Calculated properties

* antiperovskite AlCGd$_{3}$, -1.2% biaxial strain in the (001) plane: HSE06 hybrid DFT computed band-gap energy 0.00 eV
* trigonal Hf$_{2}$S$_{2}$Se$_{4}$Sn in P3m1, +2% uniaxial strain along [11-20]: DD-r2SCANH+SOC computed band-gap energy 1.10 eV
* cubic Ru$_{2}$SiZr in Fm$\bar{3}$m, at 3 GPa: GLLB-SC computed band-gap energy 0.21 eV
* rhombohedral Hg$_{7}$S$_{5}$Te$_{2}$ in R3m, on the lattice of Cd7S5Te2: HSE03 computed band-gap energy 0.00 eV
* orthorhombic AgBSeTe in I2$_{1}$2$_{1}$2$_{1}$: DFT (PBEsol) computed band-gap energy 0.95 eV
* trigonal Al$_{3}$AsBP$_{3}$ in P3m1: HSE06 hybrid DFT computed band-gap energy 1.29 eV
* rock-salt MgSe, -1% biaxial strain in the (001) plane: DFT (PBEsol) computed band-gap energy 1.73 eV; vs experimental value: unstrained MgSe (zinc blende, F-43m): band gap 4.05 eV (300 K)
* orthorhombic AlB$_{2}$InP$_{4}$ in Pmm2, at 5 GPa: DFT (PBEsol) (remark: doubtful: the gap is so narrow that the bands may be crossed or inverted) computed band-gap energy 0.12 eV